First-principles data

Within BEEF-vdW, a (1 1 0)-oriented surface of MgCu2SiS2Se2 (Fmm2, #42) (13.8 Å thin film) is found to have a calculated Eg^dir of 1.242 eV.
Within vdW-DF-C09, a (11-20)-oriented surface of ordered Mg0.8Cd0.2Te (R3m, #160) (9.1 Å thin film) is found to have a calculated Eg^dir of 2.373 eV.